Compound  Space group  Theory  Remark  vt (polycrystal) [km/s]  θD^el [K]
MgZnSi2P4  No. 8  PET-OMAD-S+D3(BJ) (machine-learned potential)  -  3.559  442.1
Na2PdS2  No. 36  DFT-PBEsol  -  2.123  262.2
CaFe2Al3  No. 123  DFT-PBEsol  doubtful: it relaxed to a cell whose proportions differ from the given one's by over 8%  3.942  528.9
NaLiPd3O4  No. 44  DFT-PBEsol  -  2.125  312.7
ScVO4  No. 63  DFT-r2SCAN  -  3.902  548.2
Ag3In2GaO6  No. 12  PET-OMAD-S (machine-learned potential)  -  2.225  312.2
Al4Sb3As  No. 4  DFT-PBEsol  -  2.661  301.4
TaMoNiPt  No. 47  DFT-PBEsol  -  2.749  376.2